{"compound": "HfSiC2", "space_group": "P-4m2", "method": "DFT (PBEsol)", "Hill shear modulus [GPa]": 37.80, "isotropic Young's modulus in the Voigt–Reuss–Hill (VRH) scheme [GPa]": 105.8, "elastic stiffness c11 [GPa]": 324.0, "elastic stiffness c12 [GPa]": 63.96, "elastic stiffness c13 [GPa]": 133.2, "elastic stiffness c33 [GPa]": 280.3}
{"compound": "CaGe2", "space_group": "I4/mmm", "method": "WC", "electronic density of states near the Fermi level (within about 0.2 eV) [states/eV per atom]": 0.493, "⟨v_F⟩ [10⁵ m/s]": 5.889}